calcite (calcium carbonate) by PBE+D3 → calculated band gap 5.08 eV
Sn2SSe in P4/mmm, on the lattice of Cd2SSe by SevenNet-0 (machine-learned potential) → min. optical phonon freq. at Γ (imag. as negative) -42.73 cm⁻¹
ordered Al0.5In1.5O3 in R3 by GGA-PBEsol → E_f -1.99 eV per atom
B1 strontium monosulfide, uniaxial [001] strain of +1% by PBEsol+D3(BJ) → calculated min. direct gap 2.684 eV; vs measured: unstrained SrS (NaCl type, Fm-3m): smallest direct gap = 4.83 eV (single crystal, 2 K, direct gap at X point)